r2SCAN + Landauer transport run on asymmetric 21.8° grain boundary (1 -5 3)/(1 -17 5) (Σ21) in fluorite NiSi2 (remark: this method missed its lab check on pure metals' clean boundaries) finished: specific resistance = 3.25 fΩ m², mean electron reflection probability (incident from the (1 -5 3) grain) = 64.2 %, mean electron reflection probability (incident from the (1 -17 5) grain) = 62.7 %, Landauer conductance per area = 0.1955 ×10¹⁵ S/m²
PBEsol+SOC + Landauer transport run on (30-34) twin boundary in WC-type WC (remark: the same calculation in r2SCAN missed its lab check on pure metals' clean boundaries; a lower structure may exist) finished: specific resistance = 6.57 fΩ m², mean electron reflection probability = 64.1 %, Landauer conductance per area = 0.09749 ×10¹⁵ S/m²